| crystal | case | theory | remark | transition-state destabilisation relative to the clean surface, both energies referenced to the gas (positive = less stable) [eV] |
|---|---|---|---|---|
| the reaction Si3H8* → SiH3SiH2* + SiH3* on Si-terminated C54-TiSi2(111) precovered with 4.4 CH3CH(CH3)O per nm² | 1.36 nm² cell | r²SCAN+rVV10//rev-vdW-DF2 | the same calculation in rev-vdW-DF2 missed its lab check on clean surfaces' barriers; the layer has a lower arrangement that the search missed; the saddle has no imaginary mode on a rigid slab; the surface itself rearranges; counts from the reactant's rearranged layer; the top may be too high, as its layer is in a higher form than the reactant's; the search may have missed a lower arrangement of the layer; it binds differently on the clean surface | 2.41 |
| the reaction N2O* → NO* + N* on Rh(111) precovered with 2.5 Me-amd per nm² | 1.57 nm² cell, Me-amd: N,N'-dimethylacetamidinate | optB88-vdW//rev-vdW-DF2 | the same calculation in rev-vdW-DF2 missed its lab check on clean surfaces' barriers; the clean surface's cell may differ in width | -0.31 |
| dissociation of adsorbed HF into F and H on the mixed Al/Ir-terminated (110) surface of IrAl at a precoverage of 11.7 F per nm² | 1.02 nm² cell | r²SCAN+rVV10//rev-vdW-DF2 | the same calculation in rev-vdW-DF2 missed its lab check on clean surfaces' barriers; the layer has a lower arrangement that the search missed; the surface itself rearranges; counts from the reactant's rearranged layer; the top may be too high, as its layer is in a higher form than the reactant's; may include a further rebuilding of the surface | 0.01 |
| the reaction Ir(C2H4)2(acac)* → Ir(C2H4)2* + acac* on Ir(111) precovered with 2.5 acac per nm² | 1.61 nm² cell, acac: acetylacetonate | optB88-vdW//rev-vdW-DF2 | the same calculation in rev-vdW-DF2 missed its lab check on clean surfaces' barriers; the barrier may be far too high, as the path may not begin at the reactant's lowest pose; it binds differently on the clean surface | 2.35 |